Calculated properties

| compound | space group | system | functional | remark | result |
|---|---|---|---|---|---|
| ordered GeSe₀.₂₅S₀.₇₅ | P1̄ | Pd interstitial, chemically ordered alloy | HSE06 | a lower state may be missing; a further charge may be stable; a charge may not be stable; this method missed its lab check | highest stable charge 2 e |
| ordered In₀.₂₅Al₀.₇₅P | P4̄3m | substitutional C on the Al site, chemically ordered alloy | HSE06 | this method missed its lab check | highest stable charge 1 e; lowest stable charge -1 e |